DFT results

We ran PET-OMat-S (machine-learned potential) on the (001) face of TiN (4.2 Å thin film) and found that its surface formation energy is 1.2 J/m^2.
When the (111) face of beta-PbF<sub>2</sub> (6.9 Å thin film) is calculated with LDA (remark: doubtful: it includes the strain energy of another functional's geometry), the surface formation energy is 0.3 J/m^2.
We ran PBEsol on the (100) face of MoNbSi<sub>4</sub> (space group Cmmm) (9.2 Å thin film) (remark: doubtful: it includes the strain energy of another functional's geometry) and found that its surface formation energy is 2.3 J/m^2.
When the (100) surface plane of BeZnSnGeP4 (space group I-4) (5.4 Å film) is calculated with PET-OMAD-S (machine-learned potential), the surface formation energy is 1.0 J/m^2.
We ran PBE+D3 on the (010) face of ordered Mg<sub>0.2</sub>Cd<sub>0.4</sub>Zn<sub>0.4</sub>Te (space group Imm2) (8.9 Å thin film) (remark: doubtful: it includes the strain energy of another functional's geometry) and found that its surface formation energy is 0.4 J/m^2.
We ran SevenNet-l3i5 (machine-learned potential) on the (11-20) face of ordered Ga<sub>0.6</sub>Al<sub>0.4</sub>P<sub>0.8</sub>As<sub>0.2</sub> (space group R3m) (5.9 Å thin film) and found that its surface formation energy is 0.8 J/m^2.
When the (010) face of FeNi (space group Cmmm) (10.8 Å thin film) is calculated with MEAM (force field), the surface formation energy is 2.1 J/m^2.
When the (100) face of AgCa (space group Cmcm) (6.1 Å thin film) is calculated with PET-OMAD-S (machine-learned potential), the surface formation energy is 0.7 J/m^2.